DFT results

Sr$_{2}$IrZn (space group R3m, no. 160) by MACE-MPA-0 (machine-learned potential) → compression modulus 25 GPa